Calculated properties

- tetragonal Cu4Pt5(100) (space group I4/mmm, No. 139), 8.1 Å thick film: r²SCAN+SOC E_vac − EF 4.90 eV
- cubic BC4CuN4 (space group P-43m, No. 215), iridium dopant on a copper site (Ir_Cu), 1 in every 4 substituted: HSE06 computed largest eigenvalue gap in the neighborhood of the Fermi level 3.967 eV, computed highest occupied to lowest unoccupied eigenvalue gap 3.967 eV
- V2Ir3Al (space group P4/mmm), Ge substituting for Al, 1 in 4: PBEsol substitutional energy 1.42 eV
- monoclinic BiO6Pb2Ru(001) (space group P21/c, No. 14), 4.2 Å thick film: LDA (remark: not the ground state) density of states N(E) averaged over approximately EF ± 0.2 eV 0.598 states/eV per atom, largest on-site spin moment 0.000 μB
- monoclinic F4Zr(001) (space group P21/c, No. 14), 3.8 Å thick film: HSE06 computed band-gap energy 7.09 eV
- ScZrTi2P2 (space group I4mm), B substituting for P (next to 4 Sc, 4 Ti and 1 Zr), 1 in 10: HSE06 substitutional energy 3.25 eV
- tetragonal NiPd5Ti2 (space group I4/mmm, No. 139): PBEsol ΔH_mix relative to TiPd3 (Pm-3m) and TiNi3 (Pm-3m) 26.09 meV per atom
- tetragonal CuTi6Zn (space group P4/mmm, No. 123), neutral titanium-on-copper antisite defect (Ti_Cu), 32-atom supercell, elemental reference states: AM05 (remark: doubtful: it includes the strain energy of another functional's geometry) ΔEf 0.20 eV
- tetragonal Ni2Sb2Y(100) (space group P4/nmm, No. 129), 8.7 Å thick film: HSE06 density of states N(E) averaged over approximately EF ± 0.2 eV 0.384 states/eV per atom
- hexagonal C2MoSc (space group P63/mmc, No. 194): PET-MAD-S 1.6 (machine-learned potential) (remark: without LO-TO splitting) maximum zone-center phonon frequency (no LO-TO splitting) 728 cm⁻¹
- trigonal As2Li3Y(10-10) (space group P-3m1, No. 164), 10.9 Å thick film: r2SCAN E_surf 1.25 J m⁻²
- rhombohedral O3TiV (space group R32, No. 155): PBE0 computed largest eigenvalue gap in the neighborhood of the Fermi level 1.845 eV, computed highest occupied to lowest unoccupied eigenvalue gap 1.845 eV, largest on-site spin moment 2.288 μB
- Y3Ag3Si2Ge (space group P-62m), (10-10) surface, 18.1 Å film: PBEsol E_vac − EF 2.95 eV
- Fe5PtPdNi3 (space group Amm2): PBEsol a 3.650 angstrom, cell length b 3.616 angstrom, unit cell dimension c 17.93 angstrom, density 10.62 g/cc, ⟨dNN⟩ 2.523 angstrom, smallest interatomic separation 2.452 angstrom
- orthorhombic Al8AsP7 (space group Amm2, No. 38), lead dopant on an aluminum site (Pb_Al) (site 6 of 6), 1 in every 16 substituted: AM05 (remark: doubtful: it includes the strain energy of another functional's geometry) substitutional energy 2.23 eV
- tetragonal F8Fe2Mn(101) (space group I-42m, No. 121), 13.0 Å thick film: PBEsol (remark: not the ground state) E_vac − EF 6.93 eV
- La9In3C2 (space group P-3m1), neutral La vacancy (14-fold site), 28-atom cell: HSEsol density of states N(E) averaged over approximately EF ± 0.4 eV 0.601 states/eV per atom
- tetragonal AgCdS4TlZn (space group I-4, No. 82): HSE06 heat of formation -0.52 eV per atom
- tetragonal BiFSrZn (space group P4/nmm, No. 129), germanium dopant on a bismuth site (Ge_Bi), 1 in every 8 substituted: SevenNet-l3i5 (machine-learned potential) substitutional energy -0.73 eV
- Zr2TeSe3 (space group Cm): r2SCAN V/N 23.3 Å³ per atom
- tetragonal NSc2(001) (space group I41/amd, No. 141), 4.7 Å thick film: PET-OMAD-S (machine-learned potential) E_surf 1.18 J m⁻²
- Sr5Ge2Si (space group I4/mcm), Ga substituting for Si, 1 in 4: r2SCAN substitutional energy 0.39 eV
- orthorhombic AgGe3Rh2Sc3 (space group Amm2, No. 38): PBEsol density of states N(E) averaged over approximately EF ± 0.4 eV 0.529 states/eV per atom, Hill-averaged shear modulus GH 66.89 GPa, Hill-averaged Young's modulus 172.7 GPa, Poisson's ratio (Hill) 0.291, isotropic aggregate VP 5.546 km s⁻¹, S-wave velocity of the polycrystalline material 3.010 km s⁻¹
- tetragonal Li2RaS4Si(100) (space group I-42m, No. 121), 13.2 Å thick film: N12 (remark: doubtful: it includes the strain energy of another functional's geometry) E_surf 0.39 J m⁻²